r2SCAN molecular dynamics predicts that a recoiling O atom in Al2O3 (corundum structure, bonded to 4 Al, 190-atom cell at 0 K, kicked along [-0.57 1 -0.43 -0.25], 48° from pointing at a bonded neighbour, on a line that passes 1.1 Å from the O atom 4.5 Å ahead) (remark: not checked against measurements) has an energy stored in the relaxed damage (after a recoil of 32.6 eV) of 11.27 eV and an energy stored in the relaxed damage (after a recoil of 35.7 eV) of 11.27 eV.

r2SCAN meta-GGA gives an In atom (bonded to 6 O; to 5 O without the defect; 3.82 Å from the defect) at interstitial H (charge -1; as H on metal; nearest metals In at 1.9 Å, In at 2.0 Å, Ga at 2.6 Å, In at 2.9 Å and Ga at 3.4 Å) in indium gallium oxide (amorphous, 1 In per 1 Ga) (remark: such values missed their lab check, which had only other elements; a learned potential made the glass; usually not the lowest form at this charge; includes a lasting rearrangement of the glass) a quadrupole coupling C_Q of ¹¹⁵In of -293 MHz and a field-gradient asymmetry η of 0.49.

HSE06 (partly with r2SCAN force constants) + T-matrix and Boltzmann transport gives Sn on P's site in zinc-blende BP (space group F-43m) (charge -1, no free-carrier scattering) (remark: the same calculation in r2SCAN missed its lab check on dopants that give free carriers) a threshold defect concentration (lowering the lattice thermal conductivity at 300 K by 10%) of 1e+18 cm⁻³ and a threshold defect concentration (lowering the lattice thermal conductivity at 300 K by 50%) of 2.7e+19 cm⁻³.

transition-state theory on optB88-vdW//r2SCAN+rVV10 gives MoO2Cl2 adsorbed on a full inhibitor layer of (dimethylamino)trimethylsilane (bound by SiMe3(NMe2) + H* → SiC3H9* + C2H7N; 2.5 per nm²), less one molecule per cell, on non-crystalline HfO₂ with 6.7 surface OH groups per square nanometer (1.19 nm² periodic slab model) (remark: not checked against measurements; one patch of a glass that a learned potential made; with estimated vibrations) a Arrhenius activation energy of molecular desorption (400 °C) of 1.45 eV, a log10 of the rate constant of molecular desorption in s⁻¹ (250 °C) of 4.7, a log10 of the rate constant of molecular desorption in s⁻¹ (400 °C) of 7.8 and a log10 of the rate constant of molecular desorption in s⁻¹ (550 °C) of 9.8.

r2SCAN+rVV10 gives SiH₃Cl adsorbed on the clean Ir(111) surface (coverage 0.98 per nm², reacted: split into SiCl (on Ir) and 3 × H (on Ir), 3 Si-H bonds opened) a net Bader charge on the adsorbate's original atoms of 1.22 e and a work function change on adsorption of -0.45 eV.

HSE06+rVV10 on r2SCAN+rVV10 geometries predicts that one Mo atom on a substrate-free GaSe single layer with an isolated Se vacancy in the uppermost Se plane (adsorbed state reached from the upper face, periodic substrate layer of 63 atoms) has a highest filled level relative to the vacuum (on the atom's side) of -5.72 eV and a lowest empty level relative to the vacuum (on the atom's side) of -4.39 eV.

r2SCAN+rVV10 predicts that the reaction O-H* + HfCl4 → O-HfCl3* + HCl (first ligand exchange) on α-cristobalite SiO2(101) with 4.9 single silanols per nm² (1.63 nm² cell) has a length of the new Hf-O bond in the product of 1.92 Å.

r2SCAN meta-GGA gives the fcc Cu(111) / B20 CoSi(001) junction (listed from the bottom up, matched at 14:4 surface cells, strained by up to 0.5%, each crystal's close-packed rows turned from the last one's by 8°) (remark: an idealized interface) a net Bader charge per area of the lower Cu of -0.1 e/nm² and a net Bader charge per area of the upper CoSi of 0.1 e/nm².